Computed values

[PBEsol ΔSCF on r2SCAN+rVV10 geometries] amorphous SiO2 with a surface fluorine density of 4.1 nm⁻², C atom (bonded to 3 H and C; one of 6 alike) of intact adsorbed Mo(NtBu)2(NMe2)2, adsorbate coverage of 0.69 per nm² (remark: its lab check passed, but had no case like this; one small patch, and a learned potential made the glass; the surface is metastable, as it has a lower form): EB(C 1s) (adsorbate-free surface E_vac = 0, calibrated to one experimental line) = 290.63 eV